Calculated properties

harmonic transition-state theory on RPBE//rev-vdW-DF2 gives the reaction Ru(dmpd)2* → Ru(CH3C(CH)CHC(CH2)CH3)(dmpd)* + H* on Ru(0001) precovered with 10.1 H per nm² (1.59 nm² cell, dmpd: 2,4-dimethylpentadienyl) (remark: the search may have missed a lower arrangement of the layer; any barrier to entering the layer is left out; may be too fast, as any rise to the separated fragments isn't counted) a base-10 logarithm of the reaction probability per incident gas molecule at 300 °C, if not blocked by the layer of -18.0.

r²SCAN+rVV10 gives one NO molecule in glassy SiO2 of low density (at the transition state in the bottleneck of one simulation cell, centered 2.93 Å from the nearest atom of the unperturbed glass, shortest contact N···O 2.95 Å) (remark: the glass is a bond-switching model; the search can miss sites where the gas takes an electron or reacts; what the saddle joins is unconfirmed; the top is approximate, as no saddle converged) a sum of the net Bader charges of the molecule's atoms of -0.01 e, a fraction of the gas-phase spin moment remaining localized on the molecule of 0.99, a molecular bond length d of 1.164 Å, a largest shift in position of a host atom of 0.11 Å and an E_strain (glass) of 0.01 eV.

r²SCAN-D4//rev-vdW-DF2 predicts that solid Cr(C6H5F)(CO)3 (C6H5F has SMILES Fc1ccccc1) (molecular solid, P21/c, 4 f.u. per primitive cell) (remark: the same calculation in rev-vdW-DF2 missed its lab check on differences between like compounds) has a sublimation energy excluding zero-point and thermal contributions of 99.6 kJ/mol, a ΔH_sub(298 K) of 93.5 kJ/mol and a change in D4 dispersion energy on sublimation (static, gas minus crystal) of 47.8 kJ/mol.

r2SCAN predicts that a vacancy of C next to interstitial H in C [Fd-3m] (net spin 0 μB at charge +1 and 1 μB at charge 0) (remark: may be a broken-symmetry spin state; such barriers missed their lab check, and real ones can be far lower) has a classical hole-capture energy barrier from the crossing of the configuration-coordinate curves, initial charge 0 of 0.03 eV and a Marcus activation energy for hole capture by the defect in charge state 0 of 0.02 eV.

r²SCAN+rVV10 predicts that a C atom (bonded to 2 H, O and C) of intact adsorbed EtOH on bare (110)-oriented tantalum surface (surface coverage 0.81 nm⁻²) (remark: at best metastable, as a reacted form is lower) has a C–H bond length of 1.09 Å, a C–O bond length of 1.48 Å, a d_C-C of 1.50 Å and a height above the topmost non-hydrogen atom of the adsorbate-free surface of 3.1 Å.

LAK on r²SCAN geometries gives an O atom (bonded to 1 Ga and 3 Zn; 2.99 Å from the defect) at an O vacancy (charge 0; the missing O was bonded to 1 Ga and 3 Zn; nearest metals Zn at 1.5 Å, Ga at 1.7 Å, Zn at 2.2 Å, Zn at 2.2 Å and Zn at 3.3 Å) in non-crystalline Ga-Zn oxide of metal composition Ga:Zn = 1:2 (remark: such values missed their lab check; a learned potential made the glass; the sign means little, as η is near 1) a ¹⁷O NMR quadrupolar coupling parameter C_Q of 1.54 MHz.

r2SCAN gives a self-supporting film (orientation (10-10), thickness 1.78 nm) of titanium [P6_3/mmc] (14 atomic layers thick, outermost Ti layer on each side 0.85 Å from the subsurface layer before relaxation) (remark: this method missed its lab check on elements' work functions; magnetic here, unlike the bulk, perhaps spuriously; the density wasn't fully converged) a WF of 4.02 eV.

HSE06 gives a Si dangling bond (backed by two N and one O) near the interface of SiO2 on Si3N4 (0.7 Å into the amorphous Si3N4 from interface 2, total charge +1, reaction: Si-H → bare Si + H on a nearby anion) (remark: one path at one site in one model; not checked against measurements) an energy of the transition state relative to the neutral passivated site alone and a hole at the valence edge of amorphous Si3N4 of 1.70 eV and an energy of the final state relative to the neutral passivated site alone and a hole at the valence edge of amorphous Si3N4 of -0.73 eV.

ωB97M-V//r²SCAN+rVV10 gives the reaction O-H* + O-Sn(OMe)3* → (O)2Sn(OMe)2* + MeOH (later ligand exchange; following O-H* + Sn(OMe)4 → O-Sn(OMe)3* + MeOH; the grafted Sn is bonded to one O and one OH of the surface) on hydroxylated (110) face of rutile SnO2 with 4.7 terminal OH and 4.7 bridging OH per nm² (1.29 nm² supercell) (remark: r2SCAN+rVV10 missed its lab check on barriers; a lower path may exist; sensitive to the slab's thickness; the starting surface has a lower form) an energy barrier of 0.60 eV, a reverse reaction barrier relative to the adsorbed product state of 0.47 eV and an Ea,overall incl. desorption (largest energy increase from any state to a later one) of 0.96 eV.

r²SCAN ΔSCF on r²SCAN+rVV10 geometries predicts that an I atom (bonded to Al; accepting 2 H bonds from O; one of 3 alike) of intact adsorbed AlI3 on (0001)-oriented α-Al2O3 with its surface hydroxylated to 15.3 bridging OH per nm² (surface coverage 0.73 nm⁻²) (remark: not checked against measurements) has an I 3d5/2 core-electron binding energy shift (ΔCEBE) relative to I bound to Al in an isolated AlI3 molecule of -3.82 eV, an initial-state contribution to the I 3d5/2 core-level shift relative to I bonded to Al in gas-phase AlI3 of -2.84 eV and an I 3d5/2 core-level shift minus its initial-state part, relative to I bonded to Al in gas-phase AlI3 of -0.98 eV.

DD-PBE0 on HSE06 geometries predicts that the complex formed by substitutional carbon on the phosphorus site and the phosphorus vacancy in zinc-blende indium phosphide [F-43m] (charge +1, spin 1/2, about Cs symmetry, nucleus: P with 4 In at 2.54 to 2.59 Å, 2.54 Å from the atom with the most spin, mean of 2 alike) (remark: this charge is never the stable one) has a Voronoi spin population of the atom of 0.029 electrons.

RPBE//r²SCAN+rVV10 predicts that the reaction Hf* + 4 F* + 3 Al(CH3)3(g) → Hf vacancy + HfF(CH3)3(g) + 3 AlF(CH3)2(g) at a top Hf atom (originally bonded to 6 F) on HfF4 (-111) surface (1.78 nm² supercell) (remark: r2SCAN+rVV10 missed its lab check on which materials etch) has an overall reaction energy per removed atom of 1.99 eV.

HSE06 predicts that interstitial platinum in zinc-blende gallium arsenide (charge +1, spin 1/2, about C1 symmetry, nucleus: As with 1 Pt at 2.36 Å and 3 Ga at 2.44 to 2.75 Å, with the most spin) (remark: the isotropic part lacks core polarization; in a test radical the isotropic part was over 25% off the all-electron value) has a ⁷⁵As A-tensor principal value closest to zero of -87.9 MHz, a ⁷⁵As A-tensor principal value (second largest in magnitude) of -93.2 MHz and a ⁷⁵As principal hyperfine coupling constant of largest magnitude of 345 MHz.

HSE06 gives substitutional fluorine on the oxygen site in cubic yttrium oxide [Ia-3] (spin-polarized, total moment 1 μB at charge state 0 and 0 μB at charge state -1, not the lowest-energy structure but a metastable one at charge state -1) (remark: a lower electronic state was found; such energies were too low in their lab check) an E_abs for electron photoemission to the conduction band from q = -1 (vertical) of 1.05 eV.

r2SCAN predicts that substitutional silver on the hafnium site in HZO [P2_1] (ordered alloy) (remark: the spin is unsure) has a m_loc(Ag), q = -2, PAW-sphere projection of 0.47 μ_B.

r2SCAN predicts that silver [Fm-3m] (sheared along [001] on (110), cell otherwise free to relax) (remark: past the first instability in r2SCAN) has a τ_true at shear strain γ = 17.5% of 6.32 GPa, a τ_true at shear strain γ = 21% of 6.87 GPa, a τ_true at shear strain γ = 23% of 6.93 GPa, a τ_true at shear strain γ = 24.5% of 6.91 GPa, a τ_true at shear strain γ = 26.2% of 6.75 GPa and a τ_true at shear strain γ = 28% of 6.46 GPa.

HSE06 on r²SCAN geometries gives a Zn atom (bonded to 4 O; 2.93 Å from the defect) at interstitial H (charge -1; as H on metal; nearest metals Zn at 1.7 Å, In at 2.0 Å, Zn at 2.7 Å, In at 2.8 Å and Zn at 2.9 Å) in non-crystalline In-Zn oxide of metal composition In:Zn = 1:2 (remark: such values missed their lab check; a learned potential made the glass; usually not the lowest form at this charge; includes a lasting rearrangement of the glass) a ⁶⁷Zn quadrupole coupling C_Q (eQV_zz/h) of -22.0 MHz.

r2SCAN gives Be migration by the vacancy mechanism in Ni2Si [Pnma] (on Ni's site, paired with a vacancy of Ni, axes b < a < c) (remark: not checked against measurements; activation energies built on it missed their lab check) an energy barrier for migration parallel to [010] of 1.24 eV, an in-plane (001) migration barrier, upper bound of 1.47 eV, an upper bound on the migration barrier for three-dimensional diffusion of 1.50 eV and a peak energy of the highest impurity–vacancy exchange step, measured from the most strongly bound impurity–vacancy pair of 1.14 eV.

optB88-vdW//rev-vdW-DF2 gives the reaction Rh(cod)(Cp)* → Rh(cyclo[CCHCHCHCH])(cod)* + H* on Rh(211) precovered with 7.9 NH per nm² (1.78 nm² cell, cod: 1,5-cyclooctadiene) (remark: the same calculation in rev-vdW-DF2 missed its lab check on clean surfaces' barriers) an intrinsic activation energy of the surface step, from the adsorbed reactant of 1.02 eV and a TS energy vs. gas-phase reactant of -0.22 eV.

r²SCAN+rVV10 predicts that the etch step Br2(g) → Br (on a further Si) + Br (on a further Si), with the surface's Si-Si parted, and Si-H formed (the first reaction of Br2 near the Ge-Si back bond of (*Si)GeBr3) on Si(111), with one H on each top Si atom (1.15 nm² cell) has a TS bond distance of the Br–Br bond cleaved in the reaction of 2.71 Å and a lower bound on the wavenumber of the unstable (imaginary) mode at the TS of 373 cm^-1.

HSE06 on r²SCAN+rVV10 geometries gives scandium- and molybdenum-codoped HfO2, space group Pbcn (No. 60), cation-site fractions 12.5% Sc and 6.25% Mo (zero external stress, random alloy modelled by one Hf26Sc4Mo2O64 SQS) (remark: not checked against measurements) a HOMO offset relative to the polar orthorhombic Pca2_1 phase, with levels aligned at the anions of -0.31 eV and a CBM relative to the polar Pca21 phase's CBM, anion-aligned of 0.22 eV.

rev-vdW-DF2 on r²SCAN+rVV10 geometries predicts that the reaction La-O + H2 → La-H + H-O of one molecule with one La-O bond in amorphous La2O3 (at the bond with the lowest transition state found) (remark: barely checked against measurements; a learned potential made the glass; probably about 0.2 eV too low, to judge by coupled cluster on molecules; the search is unsure in glasses with a metal; not counting bonds whose product is barely a minimum; the attacked bond doesn't fully break) has a barrier height from the molecule's lowest-energy configuration adjacent to the bond of 0.12 eV.

PBEsol ΔSCF on r²SCAN+rVV10 geometries gives an O atom (bonded to C and Si) of intact adsorbed Si(OEt)4 on bare m-HfO2(-111) surface (surface coverage 0.76 nm⁻²) (remark: its lab check passed, but had no case like this) an O 1s core-level binding energy (CLBE, from the surface's pre-adsorption vacuum level, aligned to one measured peak) of 537.45 eV and an O 1s core-level shift with respect to the substrate line of 1.80 eV.

r²SCAN+rVV10//rev-vdW-DF2 predicts that the reaction AlH2(CH3)* → AlH(CH3)* + H* on Al-terminated D023-ZrAl3(110) (remark: the same calculation in rev-vdW-DF2 missed its lab check) has an intrinsic activation energy of the surface step, from the adsorbed reactant of 0.41 eV and a TS energy vs. gas-phase reactant of -2.06 eV.